DFT results

| compound | symmetry | system | theory | remark | result |
|---|---|---|---|---|---|
| ScRu2Ga | Fm-3m, #225 | (2 1 0) surface plane | r2SCAN | - | surface formation energy 1.83 J m⁻² |
| RbAg2TaSe4 | I222 | - | r2SCAN+rVV10 | - | net spin moment 0.00 μB/atom |
| LiSrYbAlSbSe2 | P6_3/mmc, #194 | - | r2SCAN | - | cell volume per atom 26.2 Å³ per atom |
| SbS2 | C2/m, #12 | H in an interstitial position | r2SCAN+rVV10, against HSE06's band edges | - | ionization energy of the deepest defect level, measured from the nearer band edge 0.71 eV; donor level below the CBM 1.01 eV; acceptor level above the VBM 0.71 eV; H⁺ interstitial formation energy at the valence band edge 0.46 eV |
| Nb11Mo6ReO48 | P1, #1 | (0 1 0) surface plane | r2SCAN | - | surface formation energy 0.49 J m⁻² |
| AgHgVO4 | Imma | - | HSE06 | - | calculated energy gap 2.14 eV |
| BaAuGe | P6_3/mmc, #194 | (10-12) surface plane | r2SCAN | - | workfunction 3.24 eV |
| Ba2TiPoO6 | Fm-3m, #225 | - | DD-r2SCANH with spin-orbit coupling | - | calculated energy gap 2.90 eV |
| Nd6ScMg22 | R3m, #160 | - | r2SCAN | - | ΔHf -0.08 eV per atom |
| Sc2SnS4 | Pnma, #62 | - | r2SCAN | - | ΔHf -1.67 eV per atom |
| Hf2HS | P4/nmm, #129 | - | r2SCAN+rVV10 | - | mass density 10.78 g cm⁻³; cohesive energy Ec 5.71 eV per atom; Fermi-level density of states 0.166 per eV per atom |
| TiMo2Al5Si | C2, #5 | - | r2SCAN | - | cell volume per atom 15.1 Å³ per atom |
| Ca3AuN | Pm-3m, #221 | - | r2SCAN+rVV10 | - | γ (most stable face and termination) 0.74 J m⁻²; work function ϕ of the energetically favoured termination of the easiest-to-form crystal face 2.85 eV |
| TiGe2O6 | C2/c, #15 | (1 0 0) surface plane | PBEsol | - | surface formation energy 0.58 J m⁻² |
| MgTe2O5 | Pbcn, #60 | Mg-site Sb | the study of a defect (r2SCAN+rVV10, against HSE06's band edges) | - | defect formation enthalpy at mid-gap EF under the growth conditions most favourable to the defect 2.07 eV |
| CuGa2Si4O12 | C2, #5 | - | r2SCAN+U+rVV10 | the magnetic order is undecided | net spin moment 0.05 μB/atom |
| Zr15WO9N16 | R3, #146 | - | r2SCAN | - | cohesive energy Ec 7.08 eV per atom |
| CuHgTeI | Pna2_1, #33 | - | r2SCAN+rVV10 | - | B0 29 GPa |
| TaBC | Cmcm, #63 | - | r2SCAN | - | B0 313 GPa |
| TlAg2Zn2(AsO4)3 | I4_1/acd, #142 | - | r2SCAN | - | mass density 6.66 g cm⁻³; E_compound − E_competing phases 45 meV atom⁻¹; cohesive energy Ec 3.85 eV per atom |
| CsRbHf4Zr4N10 | Pmc2_1, #26 | - | r2SCAN+rVV10 | - | B0 175 GPa |
| NaDyS2 | R-3m, #166 | - | the study of doping limits (r2SCAN+rVV10, against HSE06's band edges) | - | Fermi-level limit for hole doping, measured upward from the top of the valence band 0.57 eV; n-type doping limit below the conduction band minimum -0.39 eV; larger of the n-type and p-type doping limits 0.57 eV |
| Ti2Co2AlSi | P2_1/m, #11 | (2 0 1) surface plane | r2SCAN | - | surface formation energy 2.19 J m⁻² |
| NaMnZnIn14As16 | C2, #5 | (1 0 -1) surface plane | r2SCAN | - | H2O adsorption energy ΔE_ads in the molecular state from r2SCAN -0.80 eV |
| LiHTeO4 | Pc | - | HSE06 | - | calculated minimum direct band gap 4.53 eV |
| BiCu24As7S32 | P-42m, #111 | - | HSEsol | - | ΔHf -0.32 eV per atom |
| Ba4As2Te | I-42d, #122 | (1 0 0) surface plane | r2SCAN+rVV10 | - | surface formation energy 0.66 J m⁻² |
| In2Ge2S5 | Pna2_1, #33 | - | r2SCAN | - | ΔHf -0.48 eV per atom |
| NiPdGe | P6_3/mmc, #194 | (10-13) surface plane, no spin | PBEsol | perhaps lowered by a distortion | surface formation energy 1.44 J m⁻² |
| LaGeAsO6 | P312, #149 | neutral O vacancy defect | r2SCAN | - | vacancy-induced Δμ_tot 0.00 Bohr magnetons |
| BaCaH4 | P4/nmm | - | r2SCAN+U ΔSCF, scaled to measurement | - | estimated position of the lowest-energy 4f–5d absorption of trivalent cerium 1.72 eV |
| LiYMo6Se8 | P1, #1 | - | r2SCAN | - | cell volume per atom 20.8 Å³ per atom |